First-principles data

MgNbRuAl(110) slab [F$\bar{4}$3m], t$_{film}$ = 4.4 Å | DFT-r2SCAN | E$_{vac}$ − E$_F$ 4.14 eV
TiTaNi$_2$Si$_2$(010) slab [Amm2], t$_{film}$ = 5.9 Å | DFT-r2SCAN | E$_{vac}$ − E$_F$ 4.48 eV